Calculated properties

Compound & Space group & System & Theory & Remark & Result \\
\hline
gas-phase reaction Ru(NH2)F4 + NH3 → Ru(NH2)2F3 + HF & - & - & PW6B95-D3(BJ)//ωB97X-D3(BJ) & the same calculation in ωB97M-V missed its lab check on transition metals' reaction enthalpies & reaction enthalpy at 298 K -63.3 kJ/mol \\
MgZnO2 & Pmc2_1 & boron substitutional on oxygen, ordered alloy, 2a site coordinated by 2 Mg and 2 Zn at an average distance of 1.98 Å & DD-RSH-CAM & - & distance from the B atom to its nearest neighbour, Zn (charge -1) 2.03 Å; displacement of the B atom from the lattice site (charge -1) 0.15 Å \\
hydroxylated monoclinic HfO2(-111) surface with terminal and bridging OH densities of 2.3 and 2.3 nm⁻², respectively & - & reaction O-H* + Sb(OEt)3 → O-Sb(OEt)2* + EtOH (first ligand exchange), slab model with a 1.31 nm² lateral cell & r2SCAN+rVV10 & not checked against measurements; other bonds change too & adsorption energy before reaction (negative if bound) -2.50 eV; reaction energy (from the separated reactants to the separated products) -1.14 eV; reaction energy (from the separated reactants to the adsorbed products, before desorption) -2.25 eV; desorption energy of the gaseous product 1.11 eV \\
Si3H8(a) → SiH3SiH2SiH2(a) + H(a) on Si-terminated Mo3Si(110) predosed to a coverage of 8.9 Cl atoms/nm² & - & slab area 1.35 × 10⁻¹⁴ cm² per cell & harmonic transition-state theory on rev-vdW-DF2 & this method missed its lab check on clean surfaces' barriers; the surface itself rearranges; the layer rearranges into a higher form than its reference, and a lower one may exist; an adsorbed state may be short-lived; the barrier may be too high, as the path starts above the reactants' lowest state; the saddle has no imaginary mode on a rigid slab; the barrier may be too low, as DFT didn't follow the whole path & log10 of the backward rate constant in s⁻¹ (300 °C, per site at unit coverages) 1.2 \\
adsorbed Li atom (Li_ad) on free-standing monolayer 1T-HfS2 & - & - & HSE06 & a carrier spreads over the cell; such sites, shapes and spins missed their lab check & net spin moment (charge 0) 1 μB; distance from the Li atom to its nearest neighbour, S (charge 0) 2.39 Å; height of the Li atom above the sheet's outer atomic plane (charge 0) 1.20 Å; Bader charge of the Li atom (charge 0) 0.90 e \\
amorphous Ga-Zn-O with Ga:Zn = 2:1 & - & O atom (neighbours Ga at 1.80 Å (which has 3 O), Zn at 1.98 Å (5 O), Zn at 1.98 Å (5 O); 2.04 Å from the defect) at an O vacancy with one H 3.6 Å away (charge 0; as H on metal; the missing O was bonded to 2 Ga and 1 Zn; the metals nearest to the vacant site are Ga at 1.6 Å, Ga at 1.8 Å, Zn at 2.1 Å, Ga at 3.2 Å and Ga at 3.3 Å) & r2SCAN & a learned potential made the glass; this form is never the stable one in HSE06 & net s spin on the atom (in its PAW sphere) 0.003 electrons; net p spin on the atom (in its PAW sphere) 0.070 electrons \\
4H-SiC & P63mc & C on Si's site next to vanadium (V, which isn't a vacancy) on Si's site, 4H polytype, charge 0, spin 1/2, on the quasi-cubic site of Si and the quasi-cubic site of Si, about C1 symmetry, nucleus: Si with 4 C at 1.87 to 1.89 Å, 3.14 Å from the atom with the most spin & PBEsol on HSE06 geometries & the isotropic part lacks core polarization & isotropic ²⁹Si hyperfine coupling a -35.5 MHz; axial ²⁹Si hyperfine coupling b (A∥ = a + 2b) -2.27 MHz \\
α-cristobalite SiO2(101) with 4.9 single silanols per nm² & - & band of the O-H stretch of OH bonded to Hf and Zn (one mode per cell) at the reacting site after the step Hf-O-H* + ZnEt2 → Hf-O-ZnEt* + C2H6 (earlier: HfCl4 binds at O-H and loses Cl as HCl, then H2O replaces the grafted group's Cl with OH, releasing HCl (three times)), 1.6 nm² cell & PBEsol & another conformer than in r2SCAN+rVV10; the product may have lower forms & mean length of the stretching bonds 0.968 Å \\
HfB2 (hafnium diboride) & P6/mmm & vacancy-mediated titanium diffusion, substituting for Hf, as a complex with a vacant Hf site & RPBE on r2SCAN geometries & the same calculation in r2SCAN missed its lab check; may not be converged with the cell's size & activation energy of diffusion at a fixed vacancy concentration 6.02 eV \\
Au segregant at the O-terminated Cu(111)/SiO2(0001) coincidence interface (SiO2 as α-quartz) & - & Γ = 1/0.66 atoms/nm², 4:1 interface supercell, twisted by 0°, SiO2 lattice strained 2.8% and 2.8% & r2SCAN & not checked against measurements; an idealized interface, with no sites tried inside the SiO2; the conductor would break within itself first; the bare oxygen-rich face may have a lower form & free-surface segregation energy from a substitutional site in bulk Cu (negative if bound) (solute on the Cu fracture surface) -0.65 eV \\
post-reactive complex for NbH3Cl2 + AlH3 → NbH4Cl + AlH2Cl (ligand exchange, gas phase) & - & calculated as a singlet & ωB97X-D3(BJ) & - & Nb-Cl distance (bond that the reaction breaks) 3.51 Å; Nb-Cl Mayer bond order (bond that the reaction breaks) 0.06; Al-H distance (bond that the reaction breaks) 1.73 Å; Al-H Mayer bond order (bond that the reaction breaks) 0.45; Nb-H distance (bond that the reaction forms) 1.88 Å; Nb-H Mayer bond order (bond that the reaction forms) 0.51 \\
Ti3SiC2 & P63/mmc & Os on Si's site & RPBE on r2SCAN geometries & not checked against measurements & solution energy (against bulk Os and bulk Si) 1.23 eV \\